Computed values

## Zr2TeS in Pmc2_1
MACE-MPA-0 (machine-learned potential) results
remark: doubtful: the cell and its end members may not have kept one structure
mixing enthalpy with respect to Pnma ZrTe and Pnma ZrS: 145.0 meV per atom